Relaxed structures from a DFT study of these cases:
- a 2-atom Pd cluster on α-cristobalite SiO2(101) with 4.9 F per nm²
- a single Pd adatom on α-cristobalite SiO2(101) with 4.9 F per nm²
- a 3-atom Pd cluster on α-cristobalite SiO2(101) with 4.9 F per nm²
- a 4-atom Pd cluster on α-cristobalite SiO2(101) with 4.9 F per nm²
- a 5-atom Pd cluster on α-cristobalite SiO2(101) with 4.9 F per nm²
- a 6-atom Pd cluster on α-cristobalite SiO2(101) with 4.9 F per nm²

They can include metastable forms and reference structures, such as a clean host or a free molecule. Learned potentials proposed many of the starting structures, and made any amorphous part.

A slab (F8H8O56PdSi32), relaxed in r2SCAN+rVV10 with the first 40 atoms held:
105
Lattice="12.8567 0 0 -2.0524 12.6918 0 0 0 26.7" pbc="T T F"
H 7.08 2.814 2
H 3.353 5.987 2
H -0.375 9.16 2
H 8.755 12.333 2
H 1.73 0.184 2.474
H 10.859 3.357 2.474
H 7.132 6.53 2.474
H 3.405 9.703 2.474
O 5.86 1.102 3.332
O 2.133 4.275 3.332
O 11.262 7.448 3.332
O 7.535 10.621 3.332
Si 6.589 2.542 3.355
Si 2.862 5.715 3.355
Si -0.866 8.888 3.355
Si 8.264 12.061 3.355
Si 2.254 0.294 3.843
O 9.267 0.518 3.774
Si 11.383 3.467 3.843
O 5.539 3.691 3.774
Si 7.656 6.64 3.843
O 1.812 6.864 3.774
Si 3.929 9.813 3.843
O 10.941 10.037 3.774
O 0 2.816 3.898
O 9.129 5.989 3.898
O 5.402 9.162 3.898
O 1.675 12.335 3.898
Si 5.232 0.017 4.345
O 2.383 1.84 4.29
Si 1.505 3.19 4.345
O 11.512 5.013 4.29
Si 10.634 6.363 4.345
O 7.785 8.186 4.29
Si 6.907 9.536 4.345
O 4.058 11.359 4.29
O 7.806 2.578 4.414
O 4.078 5.75 4.414
O 0.351 8.923 4.414
O 9.48 12.096 4.414
Si 9.103 1.718 4.846
Si 5.376 4.891 4.846
Si 1.649 8.064 4.847
Si 10.776 11.239 4.843
O 10.407 2.674 4.866
O 6.68 5.847 4.866
O 2.954 9.018 4.866
O -0.774 12.19 4.867
O 5.269 0.643 5.834
O 1.538 3.824 5.832
O 10.666 6.998 5.83
O 6.949 10.167 5.833
O 8.907 1.122 6.332
O 5.178 4.294 6.331
O 1.451 7.47 6.335
O 10.547 10.656 6.329
Si 4.742 0.352 7.332
O 0.268 2.098 7.313
Si 1.002 3.538 7.327
O 9.376 5.272 7.303
Si 10.127 6.701 7.319
O 5.708 8.444 7.34
Si 6.43 9.889 7.334
O 1.988 11.593 7.342
Si 9.535 1.272 7.816
O 3.684 1.495 7.753
Si 5.803 4.433 7.817
O -0.045 4.678 7.767
O 3.572 6.965 7.844
Si 2.091 7.605 7.814
O 9.097 7.86 7.76
O -0.16 10.172 7.751
Si -1.643 10.804 7.793
O 5.378 11.034 7.759
O 11.006 0.612 7.868
O 7.273 3.77 7.869
O 9.681 2.827 8.23
O 5.956 5.984 8.242
O -1.504 12.347 8.24
Si 12.509 0.989 8.302
Si 8.777 4.154 8.295
Si 5.072 7.324 8.305
O 2.226 9.154 8.252
Si 1.323 10.484 8.31
O 5.971 0.418 8.377
O 2.228 3.568 8.376
O 11.355 6.718 8.365
O 7.663 9.942 8.376
O 8.568 0.497 8.843
Si 3.524 2.713 8.801
O 4.829 3.653 8.833
Si -0.195 5.894 8.827
O 1.153 6.779 8.833
Si 8.952 9.078 8.807
O 10.272 10.006 8.835
Si 5.21 12.252 8.807
F 12.532 1.557 9.767
F 8.805 4.725 9.759
F 5.077 7.877 9.777
F 1.311 11.086 9.764
Pd -0.521 8.606 10.008
F 3.309 2.142 10.243
F 4.99 11.678 10.248
F -0.411 5.299 10.26
F 8.736 8.52 10.255

A slab (F8H8O56PdSi32), relaxed in r2SCAN+rVV10 with the first 40 atoms held:
105
Lattice="12.8567 0 0 -2.0524 12.6918 0 0 0 26.7" pbc="T T F"
H 7.08 2.814 2
H 3.353 5.987 2
H -0.375 9.16 2
H 8.755 12.333 2
H 1.73 0.184 2.474
H 10.859 3.357 2.474
H 7.132 6.53 2.474
H 3.405 9.703 2.474
O 5.86 1.102 3.332
O 2.133 4.275 3.332
O 11.262 7.448 3.332
O 7.535 10.621 3.332
Si 6.589 2.542 3.355
Si 2.862 5.715 3.355
Si -0.866 8.888 3.355
Si 8.264 12.061 3.355
Si 2.254 0.294 3.843
O 9.267 0.518 3.774
Si 11.383 3.467 3.843
O 5.539 3.691 3.774
Si 7.656 6.64 3.843
O 1.812 6.864 3.774
Si 3.929 9.813 3.843
O 10.941 10.037 3.774
O 0 2.816 3.898
O 9.129 5.989 3.898
O 5.402 9.162 3.898
O 1.675 12.335 3.898
Si 5.232 0.017 4.345
O 2.383 1.84 4.29
Si 1.505 3.19 4.345
O 11.512 5.013 4.29
Si 10.634 6.363 4.345
O 7.785 8.186 4.29
Si 6.907 9.536 4.345
O 4.058 11.359 4.29
O 7.806 2.578 4.414
O 4.078 5.75 4.414
O 0.351 8.923 4.414
O 9.48 12.096 4.414
Si 9.104 1.718 4.843
Si 5.377 4.894 4.85
Si 1.646 8.064 4.845
Si 10.779 11.239 4.846
O 10.406 2.674 4.865
O 6.682 5.847 4.867
O 2.952 9.017 4.864
O -0.774 12.193 4.864
O 5.261 0.654 5.83
O 1.538 3.831 5.828
O 10.697 6.979 5.833
O 6.929 10.153 5.839
O 8.9 1.111 6.322
O 5.193 4.315 6.348
O 1.408 7.478 6.326
O 10.582 10.661 6.34
Si 4.679 0.374 7.308
O 0.165 2.161 7.283
Si 0.95 3.572 7.307
Si 10.139 6.785 7.329
Si 6.36 9.939 7.334
O 1.906 11.622 7.292
O 9.329 5.389 7.389
O 5.575 8.532 7.387
O 9.182 8.044 7.643
O 3.602 1.512 7.695
O -0.073 4.749 7.711
O 5.351 11.141 7.707
Si 9.492 1.324 7.811
O 3.53 6.986 7.797
Si 2.06 7.63 7.8
Si -1.674 10.86 7.829
O 10.951 0.643 7.931
Si 5.738 4.44 7.862
O -0.219 10.174 7.931
O 7.24 3.869 7.989
O 9.652 2.894 8.14
O 2.183 9.184 8.221
O -1.518 12.424 8.198
Si 12.466 1.042 8.297
Si 8.77 4.224 8.348
O 5.772 5.993 8.344
Si 1.307 10.523 8.307
O 5.873 0.443 8.392
O 2.15 3.568 8.387
O 11.339 6.805 8.406
Si 4.977 7.428 8.407
O 7.585 10.008 8.392
O 8.477 0.614 8.841
Si 3.443 2.695 8.782
O 4.762 3.613 8.832
Si -0.216 5.937 8.797
O 1.097 6.858 8.839
Si 8.905 9.172 8.757
Si 5.153 12.322 8.79
O 10.172 10.156 8.868
Pd 7.261 6.929 9.568
F 12.54 1.616 9.759
F 4.609 8.023 9.827
F 1.385 11.107 9.765
F 8.935 4.637 9.861
F 3.231 2.086 10.208
F -0.429 5.327 10.224
F 8.766 8.543 10.22
F 4.969 11.708 10.219

A slab (F8H8O56PdSi32), relaxed in r2SCAN+rVV10 with the first 40 atoms held:
105
Lattice="12.8567 0 0 -2.0524 12.6918 0 0 0 26.7" pbc="T T F"
H 7.08 2.814 2
H 3.353 5.987 2
H -0.375 9.16 2
H 8.755 12.333 2
H 1.73 0.184 2.474
H 10.859 3.357 2.474
H 7.132 6.53 2.474
H 3.405 9.703 2.474
O 5.86 1.102 3.332
O 2.133 4.275 3.332
O 11.262 7.448 3.332
O 7.535 10.621 3.332
Si 6.589 2.542 3.355
Si 2.862 5.715 3.355
Si -0.866 8.888 3.355
Si 8.264 12.061 3.355
Si 2.254 0.294 3.843
O 9.267 0.518 3.774
Si 11.383 3.467 3.843
O 5.539 3.691 3.774
Si 7.656 6.64 3.843
O 1.812 6.864 3.774
Si 3.929 9.813 3.843
O 10.941 10.037 3.774
O 0 2.816 3.898
O 9.129 5.989 3.898
O 5.402 9.162 3.898
O 1.675 12.335 3.898
Si 5.232 0.017 4.345
O 2.383 1.84 4.29
Si 1.505 3.19 4.345
O 11.512 5.013 4.29
Si 10.634 6.363 4.345
O 7.785 8.186 4.29
Si 6.907 9.536 4.345
O 4.058 11.359 4.29
O 7.806 2.578 4.414
O 4.078 5.75 4.414
O 0.351 8.923 4.414
O 9.48 12.096 4.414
Si 9.104 1.721 4.85
Si 5.374 4.891 4.846
Si 1.65 8.065 4.847
Si 10.778 11.237 4.843
O 10.409 2.673 4.867
O 6.679 5.845 4.864
O 2.953 9.02 4.865
O -0.776 12.193 4.865
O 5.265 0.657 5.828
O 1.565 3.809 5.832
O 10.653 6.983 5.837
O 6.937 10.175 5.829
O 8.917 1.139 6.346
O 5.141 4.304 6.327
O 1.452 7.487 6.34
O 10.576 10.631 6.322
Si 4.68 0.402 7.309
Si 1.013 3.616 7.33
Si 10.09 6.773 7.335
O 5.639 8.448 7.29
Si 6.355 9.894 7.307
O 1.841 11.683 7.288
O 0.203 2.219 7.394
O 9.311 5.364 7.397
O 3.658 1.58 7.712
O 0.051 4.87 7.652
O 9.079 7.973 7.707
O 5.274 11.028 7.694
O 7.27 3.818 7.797
Si 5.799 4.457 7.8
Si 2.06 7.687 7.827
Si -1.687 10.843 7.811
Si 9.466 1.261 7.86
O 3.514 7.002 7.924
O -0.228 10.161 7.931
O 10.97 0.694 7.976
O -1.525 12.414 8.14
O 5.917 6.013 8.22
O 2.213 9.251 8.194
Si 12.498 1.049 8.345
O 9.498 2.812 8.346
Si 5.039 7.35 8.305
Si 1.287 10.56 8.299
O 5.883 0.398 8.386
O 2.218 3.64 8.402
Si 8.715 4.258 8.421
O 11.323 6.851 8.383
O 7.549 9.968 8.391
O 8.496 0.43 8.831
Si 3.518 2.77 8.796
O 4.834 3.686 8.839
Si -0.221 6.009 8.756
Si 8.881 9.153 8.79
O 10.154 10.136 8.842
Si 5.119 12.211 8.782
O 1.053 6.981 8.872
Pd 10.956 3.77 9.576
F 8.318 4.858 9.835
F 5.112 7.935 9.762
F 1.361 11.127 9.763
F -0.21 1.467 9.858
F 3.3 2.162 10.223
F -0.387 5.381 10.217
F 8.695 8.54 10.219
F 4.902 11.602 10.208

A slab (F8H8O56PdSi32), relaxed in PBEsol with the first 40 atoms held:
105
Lattice="12.8567 0 0 -2.0524 12.6918 0 0 0 26.7" pbc="T T F"
H 7.08 2.814 2
H 3.353 5.987 2
H -0.375 9.16 2
H 8.755 12.333 2
H 1.73 0.184 2.474
H 10.859 3.357 2.474
H 7.132 6.53 2.474
H 3.405 9.703 2.474
O 5.86 1.102 3.332
O 2.133 4.275 3.332
O 11.262 7.448 3.332
O 7.535 10.621 3.332
Si 6.589 2.542 3.355
Si 2.862 5.715 3.355
Si -0.866 8.888 3.355
Si 8.264 12.061 3.355
Si 2.254 0.294 3.843
O 9.267 0.518 3.774
Si 11.383 3.467 3.843
O 5.539 3.691 3.774
Si 7.656 6.64 3.843
O 1.812 6.864 3.774
Si 3.929 9.813 3.843
O 10.941 10.037 3.774
O 0 2.816 3.898
O 9.129 5.989 3.898
O 5.402 9.162 3.898
O 1.675 12.335 3.898
Si 5.232 0.017 4.345
O 2.383 1.84 4.29
Si 1.505 3.19 4.345
O 11.512 5.013 4.29
Si 10.634 6.363 4.345
O 7.785 8.186 4.29
Si 6.907 9.536 4.345
O 4.058 11.359 4.29
O 7.806 2.578 4.414
O 4.078 5.75 4.414
O 0.351 8.923 4.414
O 9.48 12.096 4.414
Si 9.107 1.721 4.861
O 10.417 2.674 4.883
Si 5.378 4.89 4.86
O 6.685 5.849 4.88
Si 1.652 8.064 4.861
O 2.959 9.021 4.882
Si 10.782 11.237 4.856
O -0.769 12.195 4.882
O 5.258 0.644 5.844
O 1.572 3.802 5.844
O 10.654 6.984 5.846
O 6.93 10.162 5.845
O 10.575 10.645 6.349
O 8.915 1.151 6.371
O 5.161 4.303 6.353
O 1.446 7.491 6.365
Si 4.679 0.402 7.337
Si 1.015 3.613 7.347
Si 10.078 6.787 7.347
O 5.61 8.46 7.345
Si 6.346 9.901 7.333
O 1.839 11.678 7.348
O 0.196 2.217 7.422
O 9.275 5.387 7.416
O 0.042 4.874 7.647
O 3.65 1.588 7.729
O 9.076 8.005 7.711
O 5.271 11.055 7.708
Si 5.81 4.463 7.84
Si -1.691 10.858 7.849
Si 9.47 1.274 7.889
O 7.282 3.812 7.873
Si 2.041 7.678 7.869
O 10.969 0.677 8.009
O 3.497 6.981 7.973
O -0.238 10.153 7.978
O -1.509 12.429 8.197
O 5.924 6.024 8.265
O 2.208 9.242 8.26
O 5.883 0.427 8.423
Si 12.492 1.059 8.396
O 9.531 2.832 8.384
O 2.212 3.653 8.436
O 11.306 6.867 8.411
Si 5.021 7.351 8.366
O 7.537 9.989 8.429
Si 1.278 10.557 8.367
Si 8.732 4.29 8.492
Si 3.516 2.773 8.828
Si -0.25 5.99 8.777
Si 8.874 9.167 8.822
Si 5.12 12.228 8.816
O 8.498 0.457 8.88
O 4.833 3.697 8.882
O 1.031 6.965 8.917
O 10.144 10.163 8.892
Pd 10.947 3.822 9.554
F 5.086 7.92 9.838
F 1.343 11.113 9.844
F -0.231 1.486 9.917
F 8.312 4.904 9.907
F 4.903 11.612 10.248
F 3.293 2.163 10.264
F -0.421 5.358 10.257
F 8.689 8.538 10.253

A slab (F8H8O56PdSi32), relaxed in rev-vdW-DF2 with the first 40 atoms held:
105
Lattice="12.8567 0 0 -2.0524 12.6918 0 0 0 26.7" pbc="T T F"
H 7.08 2.814 2
H 3.353 5.987 2
H -0.375 9.16 2
H 8.755 12.333 2
H 1.73 0.184 2.474
H 10.859 3.357 2.474
H 7.132 6.53 2.474
H 3.405 9.703 2.474
O 5.86 1.102 3.332
O 2.133 4.275 3.332
O 11.262 7.448 3.332
O 7.535 10.621 3.332
Si 6.589 2.542 3.355
Si 2.862 5.715 3.355
Si -0.866 8.888 3.355
Si 8.264 12.061 3.355
Si 2.254 0.294 3.843
O 9.267 0.518 3.774
Si 11.383 3.467 3.843
O 5.539 3.691 3.774
Si 7.656 6.64 3.843
O 1.812 6.864 3.774
Si 3.929 9.813 3.843
O 10.941 10.037 3.774
O 0 2.816 3.898
O 9.129 5.989 3.898
O 5.402 9.162 3.898
O 1.675 12.335 3.898
Si 5.232 0.017 4.345
O 2.383 1.84 4.29
Si 1.505 3.19 4.345
O 11.512 5.013 4.29
Si 10.634 6.363 4.345
O 7.785 8.186 4.29
Si 6.907 9.536 4.345
O 4.058 11.359 4.29
O 7.806 2.578 4.414
O 4.078 5.75 4.414
O 0.351 8.923 4.414
O 9.48 12.096 4.414
Si 9.105 1.717 4.869
O 10.418 2.674 4.894
Si 5.375 4.887 4.865
O 6.686 5.846 4.89
Si 1.651 8.062 4.865
O 2.961 9.021 4.891
Si 10.779 11.233 4.861
O -0.768 12.194 4.891
O 5.264 0.661 5.841
O 1.564 3.814 5.845
O 10.658 6.991 5.848
O 6.936 10.18 5.841
O 10.566 10.613 6.346
O 8.909 1.124 6.372
O 5.133 4.287 6.351
O 1.443 7.474 6.365
Si 4.668 0.401 7.327
Si 1.001 3.613 7.349
Si 10.077 6.771 7.349
O 5.629 8.437 7.309
Si 6.343 9.895 7.325
O 1.834 11.668 7.307
O 0.195 2.202 7.407
O 9.303 5.348 7.4
O 3.627 1.579 7.726
O 0.017 4.865 7.672
O 9.048 7.972 7.719
O 5.245 11.03 7.707
O 7.277 3.772 7.823
Si 5.804 4.434 7.831
Si -1.683 10.819 7.842
Si 9.471 1.24 7.894
Si 2.062 7.667 7.861
O 10.976 0.644 8.006
O 3.515 6.955 7.954
O -0.224 10.111 7.957
O 2.243 9.237 8.235
O -1.49 12.396 8.172
O 5.945 5.999 8.252
Si 5.044 7.331 8.341
Si 1.292 10.541 8.336
O 5.867 0.416 8.425
Si 12.508 1.027 8.379
O 9.529 2.801 8.385
O 2.201 3.654 8.442
O 11.3 6.864 8.425
O 7.532 9.983 8.429
Si 8.72 4.251 8.461
Si 3.5 2.762 8.835
Si -0.243 6 8.799
Si 8.863 9.146 8.828
Si 5.101 12.206 8.82
O 8.493 0.42 8.883
O 4.831 3.675 8.888
O 1.047 6.971 8.918
O 10.152 10.125 8.891
Pd 10.923 3.781 9.661
F 5.112 7.923 9.811
F 1.353 11.119 9.812
F -0.197 1.449 9.904
F 8.276 4.883 9.866
F 3.273 2.14 10.27
F -0.4 5.385 10.285
F 8.668 8.516 10.264
F 4.875 11.58 10.253

A slab (F8H8O56Pd2Si32), relaxed in r2SCAN+rVV10 with the first 40 atoms held:
106
Lattice="12.8567 0 0 -2.0524 12.6918 0 0 0 26.7" pbc="T T F"
H 7.08 2.814 2
H 3.353 5.987 2
H -0.375 9.16 2
H 8.755 12.333 2
H 1.73 0.184 2.474
H 10.859 3.357 2.474
H 7.132 6.53 2.474
H 3.405 9.703 2.474
O 5.86 1.102 3.332
O 2.133 4.275 3.332
O 11.262 7.448 3.332
O 7.535 10.621 3.332
Si 6.589 2.542 3.355
Si 2.862 5.715 3.355
Si -0.866 8.888 3.355
Si 8.264 12.061 3.355
Si 2.254 0.294 3.843
O 9.267 0.518 3.774
Si 11.383 3.467 3.843
O 5.539 3.691 3.774
Si 7.656 6.64 3.843
O 1.812 6.864 3.774
Si 3.929 9.813 3.843
O 10.941 10.037 3.774
O 0 2.816 3.898
O 9.129 5.989 3.898
O 5.402 9.162 3.898
O 1.675 12.335 3.898
Si 5.232 0.017 4.345
O 2.383 1.84 4.29
Si 1.505 3.19 4.345
O 11.512 5.013 4.29
Si 10.634 6.363 4.345
O 7.785 8.186 4.29
Si 6.907 9.536 4.345
O 4.058 11.359 4.29
O 7.806 2.578 4.414
O 4.078 5.75 4.414
O 0.351 8.923 4.414
O 9.48 12.096 4.414
Si 9.101 1.718 4.841
Si 1.648 8.066 4.842
Si 10.778 11.239 4.845
O 10.41 2.665 4.864
Si 5.38 4.887 4.851
O 6.675 5.854 4.863
O 2.953 9.019 4.867
O -0.774 12.193 4.867
O 5.262 0.652 5.831
O 1.518 3.822 5.837
O 10.683 7.01 5.826
O 6.94 10.171 5.834
O 8.876 1.077 6.303
O 5.224 4.258 6.328
O 1.434 7.483 6.331
O 10.575 10.662 6.338
Si 4.689 0.414 7.318
Si 0.963 3.583 7.332
O 9.369 5.318 7.303
Si 10.099 6.745 7.307
O 5.577 8.518 7.316
Si 6.361 9.928 7.318
O 1.863 11.687 7.328
O 0.195 2.161 7.354
O 3.661 1.594 7.706
O 9.074 7.937 7.69
O 5.345 11.116 7.714
Si 9.478 1.306 7.783
Si 5.819 4.463 7.827
O -0.06 4.76 7.752
Si 2.041 7.67 7.817
Si -1.692 10.836 7.833
O 10.945 0.622 7.886
O 3.497 6.995 7.908
O -0.225 10.173 7.93
O 7.28 3.815 7.999
O 9.646 2.881 8.061
O 5.902 6.043 8.14
O 2.194 9.23 8.208
O -1.551 12.394 8.244
Si 12.442 1.022 8.309
Si 5.017 7.363 8.286
Si 1.29 10.555 8.315
O 5.889 0.441 8.396
O 2.177 3.621 8.394
O 11.304 6.813 8.396
O 7.56 9.937 8.404
Si 8.766 4.336 8.476
O 8.498 0.581 8.84
Si 3.498 2.785 8.785
O 4.787 3.738 8.839
Si -0.242 5.973 8.797
O 1.046 6.931 8.845
Si 8.887 9.108 8.776
O 10.167 10.081 8.847
Si 5.161 12.306 8.79
F 8.191 5.582 9.508
F 12.442 1.576 9.792
F 5.091 7.887 9.769
F 1.351 11.097 9.79
Pd 10.188 3.65 10.047
F 3.29 2.174 10.216
F 8.711 8.493 10.218
F 4.968 11.697 10.223
F -0.397 5.425 10.274
Pd 9.648 5.881 11.121

A slab (F8H8O56Pd2Si32, net moment 2 μB), relaxed in r2SCAN+rVV10 with the first 40 atoms held:
106
Lattice="12.8567 0 0 -2.0524 12.6918 0 0 0 26.7" pbc="T T F"
H 7.08 2.814 2
H 3.353 5.987 2
H -0.375 9.16 2
H 8.755 12.333 2
H 1.73 0.184 2.474
H 10.859 3.357 2.474
H 7.132 6.53 2.474
H 3.405 9.703 2.474
O 5.86 1.102 3.332
O 2.133 4.275 3.332
O 11.262 7.448 3.332
O 7.535 10.621 3.332
Si 6.589 2.542 3.355
Si 2.862 5.715 3.355
Si -0.866 8.888 3.355
Si 8.264 12.061 3.355
Si 2.254 0.294 3.843
O 9.267 0.518 3.774
Si 11.383 3.467 3.843
O 5.539 3.691 3.774
Si 7.656 6.64 3.843
O 1.812 6.864 3.774
Si 3.929 9.813 3.843
O 10.941 10.037 3.774
O 0 2.816 3.898
O 9.129 5.989 3.898
O 5.402 9.162 3.898
O 1.675 12.335 3.898
Si 5.232 0.017 4.345
O 2.383 1.84 4.29
Si 1.505 3.19 4.345
O 11.512 5.013 4.29
Si 10.634 6.363 4.345
O 7.785 8.186 4.29
Si 6.907 9.536 4.345
O 4.058 11.359 4.29
O 7.806 2.578 4.414
O 4.078 5.75 4.414
O 0.351 8.923 4.414
O 9.48 12.096 4.414
Si 9.103 1.718 4.846
Si 5.376 4.891 4.846
Si 1.649 8.065 4.845
Si 10.779 11.238 4.847
O 10.408 2.674 4.867
O 6.68 5.846 4.867
O 2.954 9.018 4.868
O -0.774 12.194 4.866
O 5.267 0.658 5.829
O 1.543 3.817 5.834
O 10.66 6.995 5.834
O 6.935 10.162 5.835
O 8.901 1.123 6.331
O 5.17 4.296 6.331
O 1.445 7.472 6.335
O 10.581 10.648 6.333
Si 4.697 0.377 7.312
O 0.204 2.145 7.33
Si 0.978 3.563 7.323
O 9.334 5.297 7.31
Si 10.09 6.725 7.319
O 5.623 8.466 7.327
Si 6.373 9.899 7.325
O 1.902 11.634 7.283
O 3.654 1.539 7.718
O -0.038 4.755 7.707
O 9.063 7.896 7.731
O 5.333 11.066 7.722
Si 9.504 1.287 7.824
Si 5.776 4.451 7.823
Si 2.063 7.647 7.818
Si -1.67 10.822 7.826
O 10.972 0.622 7.904
O 7.243 3.784 7.895
O 3.52 6.964 7.908
O -0.197 10.164 7.892
O 9.655 2.845 8.223
O 5.926 6.008 8.23
O 2.22 9.204 8.214
O -1.523 12.38 8.224
Si 12.479 1.012 8.318
Si 8.751 4.172 8.306
Si 5.033 7.342 8.318
Si 1.315 10.536 8.313
O 5.903 0.414 8.385
O 2.185 3.587 8.393
O 11.299 6.742 8.389
O 7.58 9.936 8.394
O 8.509 0.526 8.836
Si 3.491 2.733 8.795
O 4.789 3.683 8.836
Si -0.239 5.921 8.806
O 1.06 6.895 8.85
Si 8.895 9.099 8.8
O 10.182 10.062 8.827
Si 5.161 12.264 8.793
F 12.521 1.565 9.789
F 8.798 4.738 9.772
F 5.077 7.9 9.786
F 1.422 11.163 9.751
F 3.287 2.133 10.227
F -0.414 5.268 10.22
F 8.694 8.507 10.237
F 4.961 11.665 10.227
Pd -0.056 8.472 10.396
Pd -1.433 9.987 11.726

A slab (F8H8O56Pd2Si32), relaxed in r2SCAN+rVV10 with the first 40 atoms held:
106
Lattice="12.8567 0 0 -2.0524 12.6918 0 0 0 26.7" pbc="T T F"
H 7.08 2.814 2
H 3.353 5.987 2
H -0.375 9.16 2
H 8.755 12.333 2
H 1.73 0.184 2.474
H 10.859 3.357 2.474
H 7.132 6.53 2.474
H 3.405 9.703 2.474
O 5.86 1.102 3.332
O 2.133 4.275 3.332
O 11.262 7.448 3.332
O 7.535 10.621 3.332
Si 6.589 2.542 3.355
Si 2.862 5.715 3.355
Si -0.866 8.888 3.355
Si 8.264 12.061 3.355
Si 2.254 0.294 3.843
O 9.267 0.518 3.774
Si 11.383 3.467 3.843
O 5.539 3.691 3.774
Si 7.656 6.64 3.843
O 1.812 6.864 3.774
Si 3.929 9.813 3.843
O 10.941 10.037 3.774
O 0 2.816 3.898
O 9.129 5.989 3.898
O 5.402 9.162 3.898
O 1.675 12.335 3.898
Si 5.232 0.017 4.345
O 2.383 1.84 4.29
Si 1.505 3.19 4.345
O 11.512 5.013 4.29
Si 10.634 6.363 4.345
O 7.785 8.186 4.29
Si 6.907 9.536 4.345
O 4.058 11.359 4.29
O 7.806 2.578 4.414
O 4.078 5.75 4.414
O 0.351 8.923 4.414
O 9.48 12.096 4.414
Si 9.103 1.723 4.838
Si 5.376 4.892 4.843
Si 1.649 8.065 4.846
O 10.403 2.679 4.866
O 6.68 5.847 4.866
O 2.954 9.019 4.866
Si 10.778 11.238 4.85
O -0.77 12.185 4.861
O 5.26 0.643 5.836
O 1.55 3.821 5.828
O 10.663 6.979 5.841
O 6.949 10.169 5.832
O 8.862 1.164 6.33
O 5.192 4.292 6.329
O 1.458 7.472 6.337
O 10.586 10.626 6.329
Si 4.757 0.37 7.345
O 0.287 2.085 7.332
Si 1.018 3.505 7.323
Si 10.155 6.709 7.343
O 5.702 8.424 7.309
Si 6.415 9.871 7.321
O 9.431 5.259 7.372
O 1.985 11.618 7.376
O 11.089 0.596 7.624
O -0.025 4.684 7.731
Si 9.613 1.211 7.758
O 3.713 1.509 7.794
Si 5.814 4.434 7.812
Si 2.091 7.616 7.818
O 9.113 7.859 7.779
Si -1.639 10.834 7.807
O 5.349 10.999 7.755
O 7.294 3.774 7.864
O 3.567 6.964 7.865
O -0.176 10.134 7.861
O 5.97 5.986 8.235
O -1.466 12.365 8.215
O 9.683 2.779 8.286
Si 8.785 4.136 8.318
Si 5.075 7.319 8.296
O 2.218 9.163 8.254
Si 1.322 10.499 8.324
O 6.023 0.434 8.354
O 2.262 3.613 8.357
O 11.385 6.754 8.386
O 7.636 9.928 8.378
Si 12.543 1.037 8.48
O 8.658 0.411 8.797
Si 3.532 2.743 8.82
O 4.856 3.665 8.841
Si -0.172 5.89 8.781
O 1.131 6.823 8.845
Si 8.948 9.096 8.804
O 10.233 10.06 8.844
Si 5.242 12.239 8.78
F 0.614 1.619 9.782
Pd 11.386 2.679 9.755
F 8.821 4.649 9.808
F 5.106 7.888 9.762
F 1.326 11.032 9.803
Pd 9.116 12.653 10.089
F -0.408 5.287 10.222
F 5.035 11.704 10.24
F 3.346 2.217 10.281
F 8.734 8.545 10.257

A slab (F8H8O56Pd2Si32), relaxed in r2SCAN+rVV10 with the first 40 atoms held:
106
Lattice="12.8567 0 0 -2.0524 12.6918 0 0 0 26.7" pbc="T T F"
H 7.08 2.814 2
H 3.353 5.987 2
H -0.375 9.16 2
H 8.755 12.333 2
H 1.73 0.184 2.474
H 10.859 3.357 2.474
H 7.132 6.53 2.474
H 3.405 9.703 2.474
O 5.86 1.102 3.332
O 2.133 4.275 3.332
O 11.262 7.448 3.332
O 7.535 10.621 3.332
Si 6.589 2.542 3.355
Si 2.862 5.715 3.355
Si -0.866 8.888 3.355
Si 8.264 12.061 3.355
Si 2.254 0.294 3.843
O 9.267 0.518 3.774
Si 11.383 3.467 3.843
O 5.539 3.691 3.774
Si 7.656 6.64 3.843
O 1.812 6.864 3.774
Si 3.929 9.813 3.843
O 10.941 10.037 3.774
O 0 2.816 3.898
O 9.129 5.989 3.898
O 5.402 9.162 3.898
O 1.675 12.335 3.898
Si 5.232 0.017 4.345
O 2.383 1.84 4.29
Si 1.505 3.19 4.345
O 11.512 5.013 4.29
Si 10.634 6.363 4.345
O 7.785 8.186 4.29
Si 6.907 9.536 4.345
O 4.058 11.359 4.29
O 7.806 2.578 4.414
O 4.078 5.75 4.414
O 0.351 8.923 4.414
O 9.48 12.096 4.414
Si 9.105 1.717 4.847
Si 5.376 4.893 4.845
Si 1.649 8.065 4.842
Si 10.778 11.237 4.838
O 10.402 2.679 4.861
O 6.679 5.848 4.865
O 2.952 9.021 4.865
O -0.771 12.182 4.859
O 5.265 0.646 5.834
O 1.532 3.828 5.828
O 10.662 7.001 5.832
O 6.943 10.176 5.829
O 8.911 1.115 6.328
O 5.177 4.319 6.341
O 1.451 7.478 6.331
O 10.596 10.582 6.305
Si 4.728 0.437 7.335
Si 0.959 3.594 7.323
Si 10.125 6.805 7.338
Si 6.382 9.965 7.322
O 0.222 2.184 7.39
O 9.314 5.414 7.396
O 5.622 8.542 7.36
O 1.893 11.717 7.401
O 3.717 1.638 7.717
O -0.039 4.811 7.696
O 9.153 8.038 7.727
O 5.359 11.149 7.707
Si 9.566 1.326 7.799
Si 5.797 4.515 7.822
Si 2.068 7.662 7.812
Si -1.643 10.878 7.765
O 11.024 0.667 7.875
O 7.253 3.842 7.908
O 3.537 7.001 7.892
O -0.199 10.167 7.944
O -1.455 12.47 7.932
O 9.665 2.904 8.133
O 5.952 6.076 8.206
O 2.227 9.228 8.184
Si 8.767 4.212 8.317
Si 5.038 7.392 8.318
Si 1.318 10.541 8.334
O 5.943 0.491 8.393
O 2.207 3.698 8.367
O 11.343 6.838 8.394
O 7.591 10.018 8.393
Si 12.483 1.129 8.529
O 8.561 0.596 8.842
Si 3.502 2.85 8.76
Si -0.211 5.976 8.791
Si 8.928 9.223 8.791
Si 5.212 12.345 8.784
O 4.803 3.782 8.864
O 1.085 6.933 8.855
O 10.181 10.252 8.858
Pd 1.698 0.51 9.605
F 12.025 2.24 9.655
F 8.814 4.685 9.816
F 5.068 7.915 9.8
F 1.401 11.018 9.84
F 3.286 2.228 10.217
F -0.415 5.378 10.223
F 8.76 8.64 10.237
F 5.004 11.733 10.214
Pd 10.057 12.362 10.373
